Computed values

With DFT-PBE, we obtain for In₅GaSb₆ in #12 (+3.6% shear strain between [010] and [001]) a DOS within ~0.4 eV of E_F of 0.549 states/eV per atom, a strain energy E_s of 1.106 meV/atom and a shearing stress of 0.293 GPa.
Calculations on Ti₆SeS₅ in #187 with PW91 yield a DOS within ~0.4 eV of E_F of 0.569 states/eV per atom.
Calculations on Al₆N₅As in #156 with DFT-PBEsol yield a DOS within ~0.4 eV of E_F of 0.103 states/eV per atom.
With PBE+D3(BJ), we obtain for V₂Hf₂S₇Se in #156 a DOS within ~0.4 eV of E_F of 0.397 states/eV per atom, a spin polarization near the Fermi level of 67.62 % and a maximum atom-resolved spin moment of 1.047 μ_B.
With LDA+SOC, we obtain for W₄SeTe₇ in #6 a DOS within ~0.4 eV of E_F of 0.303 states/eV per atom.
With r2SCAN+rVV10, we obtain for Ti2Pt3Se10 in P-3m1 a DOS within ~0.4 eV of E_F of 0.253 states/eV per atom.
Calculations on NbWMo2Se8 in P3m1 with LAK yield a DOS within ~0.4 eV of E_F of 0.200 states/eV per atom.
Calculations on FePt₆Si in #123 with DFT-PBEsol yield a DOS within ~0.4 eV of E_F of 0.757 states/eV per atom and a maximum atom-resolved spin moment of 3.297 μ_B.